Computed values

According to RPBE on r²SCAN geometries, amorphous Ru50Ti50 with one added Bi atom (relaxed from the largest voids, mean over sites) (remark: not checked against measurements; a learned potential made the glass; other atoms move most in some hops) has a solution energy at the saddle point of the lowest-barrier hop, relative to bulk Bi of 2.12 eV. At the rev-vdW-DF2 level, the band of the Si-H stretch of SiH bonded to four Mo (one mode per cell) at the reacting site after the step SiH3* → SiH2* + H* (earlier: SiH4 dissociates at its bond to H) on bare Mo(110) (1.1 nm² cell) (remark: such values missed their lab check in r2SCAN+rVV10; the product may have lower forms) shows a ν̃_harm of 2111 cm⁻¹. According to PBEsol on HSE06 geometries, a substitutional iron impurity at the aluminum site in 2H-AlN (charge 0, spin 5/2, about C3v symmetry, nucleus: Al with 4 N at 1.88 to 1.90 Å, 3.12 Å from the atom with the most spin, mean of 9 alike) (remark: the isotropic part lacks core polarization) has an isotropic hyperfine parameter a for ²⁷Al of 3.96 MHz and an axial part b of the aluminum-27 hyperfine interaction (A∥ = A_iso + 2b) of 0.75 MHz. At the rev-vdW-DF2 level, CH3 adsorbed on Al/Ni-terminated NiAl(110) precovered with 1.2 iPr-amd per nm² (1.64 nm² cell, iPr-amd: N,N'-diisopropylacetamidinate) shows a shortest interfacial C–Al bond, adsorbate C to surface Al of 2.20 Å, a shortest interfacial C–Ni bond, adsorbate C to surface Ni of 2.26 Å and a C–H bond length in the adsorbate of 1.11 Å. At the r²SCAN+rVV10 level, the reaction Hf* + 4 F* + 3 H(Me2amd)(g) → Hf vacancy + HfF(Me2amd)3(g) + 3 HF(g) (Me2amd = N,N'-dimethylacetamidinate) at a top Hf atom (originally bonded to 6 F; already out on the surface, 6.3 Å from its lattice site) on fluorinated monoclinic HfO2(-111), with 18.3 F per nm² (in a rebuilt form of the surface, 1.31 nm² cell) (remark: this method missed its lab check on which materials etch; the surface has many rebuilt forms, and lower ones may exist; the surface is metastable, as it has a lower form) shows an overall reaction energy per atom removed of 3.84 eV. At the HSE06 ΔSCF on r²SCAN geometries level, a Ga atom (with a share of the trapped electrons; neighbours O at 1.88, 1.89 and 1.95 Å; nearest metal Ga at 2.62 Å; 1.5 Å from the defect) at an O vacancy (charge 0; the missing O was bonded to 2 Ga and 1 Zn; nearest metals Ga at 1.5 Å, Ga at 1.5 Å, Zn at 2.3 Å, Ga at 2.9 Å and Ga at 3.3 Å) in amorphous Ga-Zn oxide (Ga:Zn = 2:1) (remark: not checked against measurements; a learned potential made the glass) shows a ΔBE(Ga 2p) relative to the Ga mean in the defect-free film of -0.33 eV. According to HSE06 (relaxed in HSE06), V_OH defect (one H inside an O vacancy) in a-In-Al-Zn-O with In:Al:Zn = 3:1:2 (remark: a learned potential made the glass; not checked against measurements; leaves out levels buried in the valence band; some of its traps are shallow in r2SCAN, and may ionise in a larger cell) has an inter-site standard deviation of the occupied defect-state Kohn-Sham eigenvalue, charge -1 of 0.21 eV. According to HSE06 ΔSCF on r²SCAN+rVV10 geometries, a C atom (bonded to H and C, and to Si of the surface) of intact adsorbed dicobalt hexacarbonyl tert-butylacetylene on clean β-Si3N4(0001) slab (coverage 0.67 per nm²) (remark: its lab check passed, but had no case like this; the surface is metastable, as it has a lower form; partly dissociated, with a bond stretched by over 18%; at best metastable, as a reacted form is lower; a bond of the surface opens) has a BE(C 1s) relative to E_vac of the surface prior to adsorption (single-line experimental calibration) of 287.87 eV. At the transition-state theory on r²SCAN+rVV10 level, a lone Al adatom at a square-microfaceted A step on Mg(0001) (remark: this method missed its lab check on barriers; the adatom is metastable, as it's lower once it enters or rearranges the surface; the prefactor is assumed, and may be tenfold off) shows a kex,down per path (T = 25 °C) of 3.8e+10 s⁻¹ and a kex,down per path (T = 100 °C) of 8.9e+10 s⁻¹. According to rev-vdW-DF2, H atom adsorbed on Ru(0001) at a B precoverage of 23.6 nm⁻² (1.02 nm² cell) (remark: this method missed its lab check on clean surfaces; the layer has a lower arrangement that the search missed; the search may have missed a lower arrangement of the layer) has a formation energy w.r.t. H2 gas of -0.61 eV and a change in E_ads with respect to the pristine surface (positive = less strongly bound) of 0.01 eV. At the r²SCAN with semicore states level, an O atom (bonded to 3 Ga at 1.83 to 2.04 Å) in amorphous In-Ga-Zn oxide (In:Ga:Zn = 1:4:1) (defect-free, quenched sample 5) (remark: such values missed their lab check; a learned potential made the glass) shows a ¹⁷O quadrupole coupling constant (C_Q) of 4.26 MHz. At the B3LYP-D4/C-PCM level, the initial intermediate of the aqueous cleavage of the Sc-O bond in Sc(OH)F(H2O)-OSc(OH)2(H2O), a cluster model for Sc2O3, by H2O2 with its O-O bond intact (3 further explicit waters, etchant at 1 mol/L, a path on which the metal first binds the new group; at this point: with the bond whole and a new group other than water on the metal) shows a length of the Sc–O bond to the leaving group of 2.069 Å. According to DD-r²SCAN, Y on Hf's site next to a vacancy of O in HfSiO4 [I41/amd] (in its lowest form at each charge) (remark: the pair may not be bound; not checked against measurements) has an E(2−/1−) - E_VBM of 7.79 eV, a pressure dependence of the (-1/-2) level above EV, d(ET − EV)/dP of 14 meV/GPa and a pressure dependence of the (-1/-2) level depth below EC, d(EC − ET)/dP of 10 meV/GPa. At the harmonic transition-state theory on r²SCAN+rVV10//rev-vdW-DF2 level, MoOCl4* + SiI3* → MoOCl3* + SiClI3* on Si-terminated h-MoSi2(10-11) (remark: the same calculation in rev-vdW-DF2 missed its lab check on barriers; the surface itself rearranges; an adsorbate has partly split; the path may rise further; only an estimate, as no saddle converged; further bonds break past the saddle) shows a log10 of the forward rate constant in s⁻¹ at 200 °C, per site at unit coverages of -10.2, a log10 of the forward rate constant in s⁻¹ at 300 °C, per site at unit coverages of -6.2 and a log10 of the forward rate constant in s⁻¹ at 400 °C, per site at unit coverages of -3.4. According to rev-vdW-DF2, the splitting of surface-bound Si2Cl6 into surface-bound SiCl2SiCl3 and Cl on the Ni/Si-terminated (111) face of NiSi already carrying 1.7 CH2CHCH2 adsorbates per square nanometer (1.16 nm² cell) has a Si–Cl distance in the transition state, breaking bond of 2.23 Å, a magnitude of the imaginary frequency at the transition state in the rigid-slab approximation of 128 cm⁻¹, a transition-state net Bader charge of the adsorbate of -0.31 e and a ZPE correction to the forward barrier of -0.03 eV. At the r²SCAN ΔSCF on r²SCAN+rVV10 geometries level, a Cl atom (in ClF, which has no bond to the surface; bonded to F) of reacted ClF3 (split into ClF (with no bond to the surface) and 2 × F (on Ge)) on Ge(100)-(2×1) with every dimer capped by one OH and one H, the OH groups aligned on one side of the row (coverage 0.78 per nm²) (remark: other products may be lower; less sure, as electrons probably drifted into a level that the hole pulls down; a charge-transfer final state, so the main line may lie higher) shows a BE(Cl 2p3/2) relative to E_vac of the surface prior to adsorption (single-line experimental calibration) of 204.22 eV. At the HSE06 level, oxygen vacancy in amorphous tin–zinc oxide (Sn:Zn atomic ratio 1:2) (mean over 7 sites with 2 Sn + 1 Zn around the O site) (remark: a learned potential made the glass; not checked against measurements; the RPA puts such levels lower in energy; some of its traps are shallow in r2SCAN, and may ionise in a larger cell) shows an E_CBM - E(0/2+) of -0.09 eV and a trap depth below EC of the (+2/0) level, after any downhill migration hop in each charge state of -0.08 eV. At the r2SCAN level, a Zn atom (neighbours O at 1.90, 1.97 and 1.98 Å; H at 1.72 Å; nearest metal Ga at 3.01 Å; 1.72 Å from the defect) at an O vacancy holding two H (charge 0; as two H on metals; the missing O was bonded to 1 In, 1 Ga and 1 Zn; nearest metals Ga at 1.7 Å, Zn at 2.0 Å, In at 2.6 Å, Zn at 3.0 Å and In at 3.6 Å) in reduced-density amorphous InGaZnO4 (ρ = 5.24 g cm⁻³) (remark: not checked against measurements; a learned potential made the glass; includes a lasting rearrangement of the glass; with the core hole its sign may differ) shows a ΔEB(Zn 1s, initial state) with respect to the pristine-film Zn average of 0.18 eV and an initial-state contribution to the Zn 1s binding energy shift, referenced to the same atom with no defect present of -0.05 eV. At the r²SCAN+rVV10 level, the reaction Hf* + 4 F* + 4 Si(CH3)3(OCH3)(g) → Hf vacancy + Hf(OCH3)4(g) + 4 SiF(CH3)3(g) at a top Hf atom (originally bonded to 6 F) on HfF4(-111) (1.78 nm² cell) (remark: this method missed its lab check on which materials etch) shows an overall reaction energy per atom removed of 2.66 eV. At the RPBE level, InP [P6_3mc, hexagonal] (wurtzite structure, in shear on (0001) along [2-1-10], other stresses relaxed) (remark: not checked against measurements) shows a critical engineering shear strain at the stress peak of 30.1 %. According to PBEsol ΔSCF on r²SCAN+rVV10 geometries, a surface O atom (bonded to 3 In, and to Mg of the adsorbate; 0.4 Å below the adsorbate-free surface's top heavy atom) beside the adsorbed product of the step O-H* + MgCp2 → O-Mg(C5H5)* + CpH on hydroxylated bixbyite In2O3(111), with 3.4 bridging OH per nm² (coverage 0.56 per nm²) (remark: its lab check passed, but had no case like this; the product may have lower forms) has a BE(O 1s) relative to E_vac of the surface prior to adsorption (single-line experimental calibration) of 534.11 eV and an EB(O 1s) − EB(substrate O 1s) of 0.05 eV. At the HSE06 level, W on Zn's site in MgZn7Se8 [F-43m] (an ordered alloy, on the 4b site with 4 Se neighbours at a mean 2.47 Å) shows a highest stable charge state of 2 e and a lowest stable charge state of 0.00 e. At the r²SCAN+rVV10 with PBEsol's Born charges and ε∞ level, perovskite BaTiO3 with 1 Na for Ba and 1 Ta for Ti in 8 formula units (one quasi-random cell, stress-free, space group Cm, pseudocubic axes a ≤ b ≤ c, single domain at 0 K and fixed strain) (remark: this method missed its lab check; the cell is polar, so this may be a frozen ferroelectric's response; its force constants are noisier than usual) shows a ⟨εs⟩ of 54.4, a static dielectric constant along a of 54.6, a total (electronic + ionic) dielectric constant along b of 54.6 and a static permittivity parallel to the c axis of 54.1. According to r²SCAN ΔSCF on r²SCAN+rVV10 geometries, an N atom (in C7H11NZr; bonded to 2 C and Zr, and to Hf of the surface) of the adsorbed product of the step O-H* + O-Zr(C5H5)(NMe2)2* → (O)2Zr(C5H5)(NMe2)* + HNMe2 (earlier: ZrCp(NMe2)3 binds at O-H and loses NMe2 as HNMe2) on hydroxylated monoclinic HfO2(-111) surface (2.3 terminal OH/nm², 2.3 bridging OH/nm²) (coverage 0.76 per nm²) (remark: not checked against measurements; the product may have lower forms) has a N 1s core-level binding-energy shift relative to N bonded to 2 C and Zr in gaseous ZrCp(NMe2)3, averaged over 3 such atoms of 0.22 eV, an initial-state part of the N 1s shift (relative to N bonded to 2 C and Zr in gaseous ZrCp(NMe2)3, a mean over 3 such atoms) of 1.17 eV and a final-state (screening) part of the N 1s shift (relative to N bonded to 2 C and Zr in gaseous ZrCp(NMe2)3, a mean over 3 such atoms) of -0.95 eV. At the HSE06 level, substitutional Ta on the Se site in freestanding 2H-WSe2 monolayer (remark: such sites, shapes and spins missed their lab check) shows a net spin magnetic moment (q = +1) of 0.0 Bohr magnetons, a dNN(Ta–W), q = +1 of 2.59 Å, a Ta Bader charge, charge state +1 of 0.90 e, a net spin magnetic moment (q = 0) of 1 Bohr magnetons, a dNN(Ta–W), q = 0 of 2.60 Å and a Ta Bader charge, charge state 0 of 0.82 e. At the HSE06 on r²SCAN geometries level, an O atom (bonded to 2 In and 2 Zn; 2.58 Å from the defect) at an O vacancy (charge +2; the missing O was bonded to 1 In, 1 Ga and 2 Zn; nearest metals Zn at 2.6 Å, In at 2.6 Å, Ga at 2.7 Å, Zn at 2.8 Å and Ga at 3.2 Å) in a-InGaZnO (In:Ga:Zn = 1:1:4) (remark: such values missed their lab check; a learned potential made the glass) shows a ¹⁷O quadrupole coupling constant (C_Q) of -3.20 MHz. At the PBEsol on r²SCAN geometries level, amorphous Ru72B28 with one added K atom (relaxed from the largest voids, mean over sites) (remark: not checked against measurements; a learned potential made the glass; other atoms move most in some hops) shows a solution energy at the saddle point of the lowest-barrier hop, relative to bulk K of 7.27 eV. At the DD-r²SCAN level, bismuth at a substitutional site next to tellurium at a substitutional site in c-Si (in its lowest form at each charge) (remark: the pair may not be bound) shows an E(1+/3+) - E_VBM of 0.07 eV, a pressure dependence of the (+3/+1) level above EV, d(ET − EV)/dP of -7 meV/GPa and a pressure dependence of the (+3/+1) level depth below EC, d(EC − ET)/dP of -10 meV/GPa. According to r2SCAN, the Ir-C pair (Ir on Cu's site and interstitial C) in Cu [Fm-3m] (108-site supercell, 4.08 Å apart, sharing 1 host neighbour, C beside 6 Cu) has a relaxation volume change ΔV_rel on pairing of -0.1 Å³, a greatest distance moved by a host atom of 0.15 Å, a QTAIM atomic charge q(Ir) of -0.69 e, a nearest Ir–Cu separation of 2.53 Å, an offset Δr(Ir) from the lattice site of 0.04 Å and a QTAIM atomic charge q(C) of -0.93 e. According to rev-vdW-DF2, cyclo[CH2CH2CH2CH2CH2] adsorbed on Co/Si-terminated CoSi2(110) has a r_max(C–C), adsorbate-internal bonds of 1.55 Å. According to PBEsol, the band of the O-H stretch of hydrogen-bonded OH bonded to Si (the lower in wavenumber of 2 such; one mode per cell) at the reacting site after the step O-SiMe3* + SiH2(NEt2)2 → O-SiH2(NEt2)* + SiMe3(NEt2) (earlier: SiMe3(NMe2) binds at O-H and loses NMe2 as HNMe2) on hydroxylated (101) face of α-cristobalite SiO2 with 4.9 OH nm⁻² present as single silanols (1.6 nm² cell) (remark: the product may have lower forms) has an average interatomic distance in the bonds that stretch of 1.041 Å. At the r²SCAN on r²SCAN+rVV10 geometries level, a surface O atom (bonded to Ti, and to Ti of the adsorbate; level with the adsorbate-free surface's top heavy atom; one of 2 alike) beside the adsorbed product of the step O-H* + O-TiI3* → (O)2TiI2* + HI (earlier: TiI4 binds at O-H and loses I as HI) on hydroxylated anatase TiO2 (001) facet with 4.7 singly coordinated OH groups per nm² (coverage 0.78 per nm²) (remark: the real surface's full reconstruction is left out; the product may have lower forms) shows a ground-state partial charge on O from Bader analysis of -1.08 e, a Bader charge of O with the core hole (hole charge included) of -0.69 e and a CLS_max − CLS_min for O 1s over like atoms (initial state) of 0.06 eV.